DFT results

Crystal	System	Theory	Remark	Segregation energy relative to a substitutional site in bulk Cu (negative = favorable segregation) [eV]
Y solute atom in the Σ9 (221)/[1-10] symmetric tilt GB of face-centred cubic Cu	solute on the Cu site 2.5 Å away from the interface plane, boundary area of 0.77 nm² per solute atom	r2SCAN meta-GGA	this method missed its lab check	-0.68